Computed values

## gallium mononitride, Ca substituting for Ga next to B substituting for Ga, charge 0, spin 1/2, about Cs symmetry, nucleus: Ga with 4 N at 1.93 to 1.96 Å, 1.96 Å from the atom with the most spin
r2SCAN on HSE06 geometries results
remark: the isotropic part lacks core polarization; in a test radical the isotropic part was over 25% off the all-electron value
⁶⁹Ga isotropic hyperfine coupling: -98.0 MHz
⁶⁹Ga anisotropic hyperfine parameter b (A∥ = a + 2b): 2.96 MHz